When a C atom (bonded to 3 H and C; C-C 1.53 Å; one of 3 alike) of intact adsorbed Hf(NEtMe)4 on α-cristobalite SiO2(101) surface with 4.9 F atoms per nm² (coverage 0.61 per nm²) is calculated with HSE06 ΔSCF on r²SCAN+rVV10 geometries (remark: not checked against measurements), the C 1s binding energy shift relative to C bonded to 3 H and one C in gas-phase Hf(NEtMe)4 is 0.52 eV.